Simulation summary

[GLLB-SC] WMoS4, sheet, -0.75% biaxial strain in its plane: hole effective mass m_h* harmonically averaged over directions = 0.493 m_e
[DFT-LDA] Hf1 S8 Sn2 Zr1 [P3m1, trigonal], (0001) biaxial strain, ε = -0.8%: hole effective mass m_h* harmonically averaged over directions = 0.737 m_e, E_strain = 1.648 meV per atom, average in-plane normal stress (+ tensile, − compressive) = -1.373 GPa